Calculations on CuBe2BS4 in Pmn21 with phonons at Γ and the response to a field (r2SCAN) yield a static permittivity entered in the AMSET transport calculation of 7.8 and an effective polar optical phonon energy of 74 meV.